Calculated properties

* Ba2Na2CS (#187): WC (remark: doubtful: it includes the strain energy of another functional's geometry) heat of formation -0.13 eV per atom
* GeSi4C5 (#160): LDA heat of formation 0.39 eV per atom
* Ge2SSe (#26): LDA (remark: doubtful: it includes the strain energy of another functional's geometry) heat of formation -0.28 eV per atom
* Li2AuBi (#216): PBE+D3(BJ) (remark: doubtful: it includes the strain energy of another functional's geometry) heat of formation -0.44 eV per atom
* Nb2Zr2TiN5 (#166): MACE-MPA-0 (machine-learned potential) heat of formation -1.43 eV per atom
* GeSc3SbS7 (#156): LDA heat of formation -1.42 eV per atom
* ZrNbC (#10): PET-OMat-S (machine-learned potential) heat of formation -0.55 eV per atom
* HfZrMnSi4 (#63): PBE heat of formation -0.59 eV per atom
* LaYSc2O6 (I-42m): rSCAN (remark: doubtful: it includes the strain energy of another functional's geometry) heat of formation -3.78 eV per atom
* Zn3Sb2 (Pn-3m): PET-OMAD-S (machine-learned potential) heat of formation 0.17 eV per atom; vs experiment: Zn3Sb2 (phase not stated): formation enthalpy = -30.5 kJ/mol, or -0.0632 eV/atom (298 K)
* β-SnSe (#63): rev-vdW-DF2 heat of formation -0.47 eV per atom; vs experiment: formation enthalpy = -94.5 kJ/mol (β, 298 K)
* Zr3GeO8 (#166): PBEsol heat of formation -2.90 eV per atom
* CuPt-ordered Ga2PAs: PBE heat of formation -0.38 eV per atom
* ZrVN2 (#166): r2SCAN heat of formation -1.52 eV per atom
* CuInO3 (#160): revPBE (remark: doubtful: it includes the strain energy of another functional's geometry) heat of formation -0.80 eV per atom
* SrCaHf2O6 (#65): PBE heat of formation -3.37 eV per atom